Simulation summary

Calculations on PtHfTeSe₆ in P3m1 with r2SCAN yield a density of 6.89 g/cm^3, a signed distance to the hull of all other phases (positive above) of 25 meV/atom and an atomization energy per atom of 3.92 eV/atom.
With r2SCAN+rVV10, we obtain for AgGeSb₂ in I-42d a cell volume per atom of 29.3 Å3/atom.
With r2SCAN+rVV10, we obtain for Fe₂SBr₂ in Ibam a cell volume per atom of 24.5 Å3/atom.
With r2SCAN, we obtain for BaAu₂GeS₄ in C222₁ a cell volume per atom of 24.9 Å3/atom.
With r2SCAN, we obtain for Mn4Si3 in P2/m a density of 5.82 g/cm^3, a signed distance to the hull of all other phases (positive above) of 21 meV/atom, an atomization energy per atom of 4.18 eV/atom and a DOS(EF) of 0.38 per eV per atom.
With PBEsol, we obtain for Zr4TaWTc4C5 in Pma2 a density of 9.99 g/cm^3, a signed distance to the hull of all other phases (positive above) of 54 meV/atom and a DOS(EF) of 0.41 per eV per atom.
Calculations on Sb₂Po₂Se in R-3m with r2SCAN+rVV10 yield a calculated energy gap of 0.00 eV.
Calculations on ordered CoPdSn₀.₂₅Ge₀.₇₅ in Amm2 with r2SCAN yield a maximum magnetic moment on an individual atom of 1.69 Bohr magnetons, a μ_0M_s of 0.00 T, a spin polarization ratio at the Fermi energy (absolute value) of 0.00 % and a FM stabilisation energy against the most favourable competing order of -53 meV per magnetic atom.
With r2SCAN+rVV10, we obtain for TlFeTe2 in Fdd2 a bulk modulus K of 24 GPa.
With r2SCAN+rVV10, we obtain for InSi₂Sb in P2₁ a density of 4.38 g/cm^3, a signed distance to the hull of all other phases (positive above) of 88 meV/atom and an atomization energy per atom of 3.78 eV/atom.
With r2SCAN, we obtain for Mg₂Zr₅O₁₂ in P-1 a calculated energy gap of 4.57 eV.
Calculations on Cs2SrHgBi2 in Pmc21 with r2SCAN yield a density of 5.46 g/cm^3, a signed distance to the hull of all other phases (positive above) of 27 meV/atom and an atomization energy per atom of 2.01 eV/atom.
With r2SCAN, we obtain for Ba4Mn6BiSbAs6 in P4mm a density of 6.01 g/cm^3, a signed distance to the hull of all other phases (positive above) of 30 meV/atom, an atomization energy per atom of 3.69 eV/atom and a DOS(EF) of 0.15 per eV per atom.
With r2SCAN+rVV10, we obtain for Zr₂AlSb₂ in P2₁ a formation enthalpy of -0.68 eV/atom.
With r2SCAN, we obtain for L10 FeNi in P4/mmm a shear modulus μ of 83 GPa and an elastic modulus of 219 GPa.
Calculations on BeMn₂F₆ in C2/c with r2SCAN+U yield a shear modulus μ of 17 GPa and an elastic modulus of 48 GPa.
Calculations on V₂O₅ in Cmm2 with r2SCAN yield a formation enthalpy of -2.45 eV/atom. As measured, V2O5 (Pmmn) has a formation enthalpy of -373 kcal/mol, or -2.31 eV/atom (298 K).
Calculations on PaNiAg₄ in P2/m with r2SCAN yield a cell volume per atom of 17.5 Å3/atom.
Calculations on MnAl4O8 in P21/c with HSE06 yield a HSE06 Young's modulus of 401 GPa, a shear modulus calculated with the HSE06 hybrid functional of 162 GPa and an incompressibility of 256 GPa.
Calculations on Mg₃Fe₂CuGe₃ in P4/nmm with r2SCAN yield a cell volume per atom of 16.1 Å3/atom.
Calculations on Cu₂SiO₄ in Fddd with r2SCAN+U yield a formation enthalpy of -1.73 eV/atom.
Calculations on PmP₂O₆Br in C2/m with r2SCAN+rVV10 yield a density of 4.13 g/cm^3.
With r2SCAN, we obtain for Fe2Pd3CuAl6 in P-3m1 a cell volume per atom of 13.4 Å3/atom.
With r2SCAN, we obtain for HgW₄O₁₂ in Im-3m a net spin moment of 0.02 μB per atom.
Calculations on Ta₂Cr₄SiC₄P in Pmma with r2SCAN yield a bulk modulus K of 185 GPa.
Calculations on Y₂Ti₂O₇ in C2/m with PBEsol yield a net spin moment of 0.00 μB per atom.
With r2SCAN+rVV10, we obtain for As₂Te₃ in P6₃cm a formation enthalpy of 0.04 eV/atom. Experimentally, As2Te3 (monoclinic, C2/m) has a formation enthalpy of -37.7 kJ/mol (298.15 K).
Calculations on MgTi₃Mn₂Pd₂ in P4/mmm with r2SCAN+rVV10 yield a bulk modulus K of 156 GPa.
Calculations on KFe2Sb2 in Cmmm with r2SCAN yield a maximum magnetic moment on an individual atom of 3.05 Bohr magnetons, a μ_0M_s of 0.00 T, a spin polarization ratio at the Fermi energy (absolute value) of 0.00 % and a FM stabilisation energy against the most favourable competing order of -145 meV per magnetic atom.
Calculations on CuCo₂FeO₅ in Cmcm with r2SCAN+U yield a calculated energy gap of 0.52 eV.
With r2SCAN+rVV10, we obtain for MgNiGe₃As₄ in P1 a net spin moment of 0.00 μB per atom.
Calculations on Na₂HfGeO₅ in Pna2₁ (without spin polarization) with r2SCAN yield a calculated energy gap of 3.89 eV.